{"formula": "carbon (C)", "sg": "Fd-3m", "case": "Mg_C, uncharged, 2 unpaired e⁻", "xc": "PBEsol (partly with r2SCAN force constants) + T-matrix and Boltzmann transport", "remark": "the same calculation in r2SCAN missed its lab check; leaves out scattering by the defect's spin or reorientation; rough, as it's largely extrapolated to long waves; rough, as its spin state depends on the k-points; sensitive to a small gap between the defect's levels", "lattice thermal conductivity at 300 K (1e21 defects/cm³) [W/(m K)]": 67.8}
{"formula": "alpha-germanium", "case": "Sr_Ge, 1×10²⁰ cm⁻³ defects in the -2 charge state, Sr displaced on relaxation into an interstitial–vacancy-like pair, without phonon–carrier scattering", "xc": "r2SCAN + T-matrix and Boltzmann transport", "remark": "this method missed its lab check on dopants that give free carriers; rough, as an atom is too loosely held to be harmonic", "lattice thermal conductivity at 300 K (with only the defect's mass change) [W/(m K)]": 59.4, "lattice thermal conductivity at 300 K (with only the defect's force-constant change) [W/(m K)]": 21.0}